DFT results

| Crystal | Method | Remark | Schottky barrier to the conduction band [eV] | Schottky barrier to the valence band [eV] |
|---|---|---|---|---|
| P4/mmm NbRu (101) on a Pm-3m KMgF3 (100) substrate | r²SCAN+rVV10 with HSE06 band edges | this method failed a lab check: a barrier's change between two metals on one substrate | 3.47 | 6.33 |